When N_i⁰ in Nb2RuPd5 (Pbam) (32-atom cell) is calculated with HISS, the N(E) within ~0.4 eV of E_F is 0.287 states/eV per atom.

When Cd substituting for Au (site 1 of 3) in Ba4SrAu5 (P4/mmm) (10% Cd) is calculated with r²SCAN+SOC, the N(E) within ~0.4 eV of E_F is 0.714 states/eV per atom.

When NiAs-type AlP (P63/mmc) is calculated with WC, the N(E) within ~0.4 eV of E_F is 0.186 states/eV per atom.

When a neutral Mo vacancy (next to 8 Mo) in V3Mo5 (Im-3m) (32-atom cell) is calculated with HSE, the N(E) within ~0.4 eV of E_F is 0.601 states/eV per atom.

When In substituting for Ta (7-fold site) in Ta3B4 (Immm) (16.7% In) is calculated with HSE, the N(E) within ~0.4 eV of E_F is 0.183 states/eV per atom.

We ran HSE on Ta4TiNb4 (Fmmm) and found that its N(E) within ~0.4 eV of E_F is 1.171 states/eV per atom and its enthalpy of mixing ΔH_mix from the Fmmm end members Ta5Nb4 and Ti5Nb4 is 13.78 meV per atom.

When MgLaSn2 (I-42m) is calculated with vdW-DF2, the N(E) within ~0.4 eV of E_F is 0.344 states/eV per atom.

When Hf_Ti (site 1 of 2) in D024 TiPd3 (1 in 12) is calculated with HISS, the N(E) within ~0.4 eV of E_F is 0.240 states/eV per atom.

When Ti_Hf in Mg3Hf2 (R-3m) (1 in 14) is calculated with GGA-PBEsol, the N(E) within ~0.4 eV of E_F is 0.669 states/eV per atom.

We ran optB88-vdW on Pt3Ag3Te8 (R-3m) and found that its N(E) within ~0.4 eV of E_F is 0.540 states/eV per atom.

We ran HSE on In_Sn in Cu3Sn2Bi (P6_3/mmc) (1 in 12) and found that its N(E) within ~0.4 eV of E_F is 0.335 states/eV per atom.

When L12 TaRh3 (Pm-3m) is calculated with PBEsol+D3(BJ), the N(E) within ~0.4 eV of E_F is 0.571 states/eV per atom.

We ran DFT-LDA on Cd_Zn (next to 8 Sc and 6 Zn) in Sc5FeZn4 (P4/mmm) (1 in 16) and found that its N(E) within ~0.4 eV of E_F is 0.892 states/eV per atom.

We ran GGA-PBEsol on La8Bi2SbAs3Te2 (P-1) and found that its N(E) within ~0.4 eV of E_F is 0.328 states/eV per atom and its enthalpy of mixing ΔH_mix from the P-1 end members La4BiAs2Te and La4BiSb2Te is 16.04 meV per atom.

When Gd_Ta (site 2 of 2) in 6R-TaSe2 (1 in 8) is calculated with rVV10, the N(E) within ~0.4 eV of E_F is 0.498 states/eV per atom, the spin polarisation in the vicinity of the Fermi level is 4.40 %, the total spin moment per cell is 7.297 μ_B and the largest local magnetic moment (spin contribution) is 6.969 μ_B.

When TiCr2Pt9 (P4/mmm) is calculated with BEEF-vdW, the N(E) within ~0.4 eV of E_F is 0.877 states/eV per atom, the spin polarisation in the vicinity of the Fermi level is 50.23 % and the largest local magnetic moment (spin contribution) is 2.884 μ_B.

We ran PBEsol+U on a neutral Co vacancy (4-fold site) in Ti4Co7Ge6 (Im-3m) (34-atom cell) (remark: doubtful: the average over energy may be far from the value at the Fermi level itself, and can even change the other way) and found that its N(E) within ~0.4 eV of E_F is 0.640 states/eV per atom.

When Zn_W (12-fold site) in W (Pm-3n) (1 in 32) is calculated with r²SCAN, the N(E) within ~0.4 eV of E_F is 0.410 states/eV per atom.

When C_Si (site 1 of 7) in ordered Sn0.25Ge0.3125Si0.4375 (Cm) (1 in 14) is calculated with r²SCAN, the N(E) within ~0.4 eV of E_F is 0.071 states/eV per atom.

We ran HSE on Mo_Ta⁰ in TaWMo5 (I4mm) (35-atom cell) and found that its N(E) within ~0.4 eV of E_F is 0.370 states/eV per atom.

We ran mBEEF on Zr2In9 (P-3) and found that its N(E) within ~0.4 eV of E_F is 0.422 states/eV per atom.

When SrTa3O6 (R3m) is calculated with HSE, the N(E) within ~0.4 eV of E_F is 0.278 states/eV per atom.

When a neutral Zn-on-Sn antisite in ScZnSn (Pnma) (24-atom cell) is calculated with r²SCAN+SOC, the N(E) within ~0.4 eV of E_F is 0.508 states/eV per atom.

When W_Mo (next to 6 Se) in a sheet of NbMo2Se4Te2 (1 in 6) is calculated with HSE (remark: doubtful: the cells may differ in a second way, such as a distortion that only some of them made, so their differences needn't come from the stated change), the N(E) within ~0.4 eV of E_F is 0.372 states/eV per atom.